First-principles data

LiLaO₂ (R3̄m) by optPBE-vdW (remark: without LO-TO splitting) -> highest-frequency Γ mode without LO–TO splitting 775 cm^-1
Ba₆ZrS₈ (Fm3̄m) by vdW-DF3-opt1 -> average volume per atom 32.1 A^3/atom